DFT results

DD-RSH-CAM gives Mg substituting for La in La2O7Zr2 (C2/m) a transition level above valence band (0/-1) of 2.34 eV and a transition level below conduction band (0/-1) of 4.86 eV.
r²SCAN gives the (11-20) surface plane of Nb2Ta7 (P-3m1) (top layer Nb2Ta7, then Nb2Ta7) a surface energy of 2.50 J/m2.
r2SCAN+rVV10 predicts that the (111) surface of UO2(OH)2 (Cmce) (ending in H over O, from the bulk band edges) has an ionization potential of 6.97 eV.
r2SCAN with HSE06 band edges gives La substituting for Sr in ordered Ba1.5Sr0.5ZnWO6 (R3m) (remark: further charges may be stable) a zero phonon line (hole capture at charge 0) of 3.80 eV, a relaxation energy (hole capture at charge 0) of 0.92 eV, a mean phonon energy (hole capture at charge 0) of 74 meV, a lower bound on the Huang Rhys factor (hole capture at charge 0) of 12.5, a classical barrier to nonradiative capture (hole capture at charge 0) of 2.26 eV and an emission peak if radiative (hole capture at charge 0) of 2.88 eV.
r2SCAN+rVV10 gives electron self-trapping in C9H21P (P-1) (remark: no self-trapped carrier was found) a trapping energy of 0.00 eV.
r²SCAN gives the (010) surface plane of BaGa2O4 (Cmc21) (top layer O, then 2 Ga, from the bulk band edges) an ionization potential of 7.24 eV.
DD-RSH-CAM predicts that a Se vacancy in Ag2BiSbSe4 (Imma) (site 8h at 0 0.0 0.25) has a transition level above valence band (+2/0) of 0.30 eV and a transition level below conduction band (+2/0) of 0.32 eV.
PBE0 gives a defect pair of C substituting for O and Al substituting for Zr in monoclinic O2Zr (remark: the host may rearrange around Al_Zr–C_O(+5); Al_Zr–C_O(+5) may not be converged) a transition level above valence band (+5/+3) of 2.62 eV.
r²SCAN predicts that the (112) surface plane of Ba2CuO6W (I4/mmm) (top layer half a plane of O, then O and Ba2CuWO2) has an outer atoms move out from slab middle (O) of -0.12 Å.
r2SCAN with HSE06 band edges gives N on O's site in TmMoO4F (C2/m) (site 8j at 0.21 0.31 0.16) a unpaired electrons (charge +2) of 1, a unpaired electrons (charge +1) of 0.00, a unpaired electrons (charge 0) of 1 and a unpaired electrons (charge -1) of 0.00.
r2SCAN+rVV10 predicts that the (10-1) surface plane of CaS2Se2Y2 (P2/m) (top layer half a plane of YS2, then Se) has a surface energy of 0.66 J/m2.
r²SCAN gives the (11-20) surface plane of Al9Co2Sr (P6/mmm) (top layer half a plane of Al, then 2 Al and SrCo2Al3) a tensile surface stress averaged over directions of 0.5 N/m.
HSE gives an interstitial Cu atom in rutile O2Sn (P42/mnm) an emission width at 300 K (hole capture at charge +1) of 0.66 eV.
r²SCAN gives Sr4Ti4O11 (Amm2) a formation energy of -3.32 eV/atom.
RPA+ on r2SCAN's orbitals predicts that interstitial H (H(i)) diffusion in AlN (wurtzite, q = +1) (remark: this method missed its lab check) has a migration barrier (within the (0 0 1) plane) of 0.89 eV.
r2SCAN with HSE06 band edges predicts that Ag vacancy in Ag2CuAsO4 (P1) (site 1a at 0.17 0.75 0.53) (remark: further charges may be stable) has a unpaired electrons (charge 0) of 1 and a unpaired electrons (charge -1) of 0.00.